Calculated properties

We ran rev-vdW-DF2//r2SCAN+rVV10 on the reaction OH(surface) + 1/2 Br2(g) → Br(surface) + 1/2 O2(g) + 1/2 H2(g) on bixbyite Y₂O₃(111) with 3.1 bridging OH nm⁻², after Br substitution of 3.1 OH nm⁻² (1.94 nm² cell) (remark: not checked against measurements) and found that its average reaction energy from zero to this coverage is 1.32 eV.

When the reaction CH3Br* → CH3* + Br* on Mo/N-terminated β-Mo2N(001) is calculated with optB88-vdW//rev-vdW-DF2 (remark: not checked against measurements), the reaction energy for separately adsorbed reactants and products is -1.97 eV.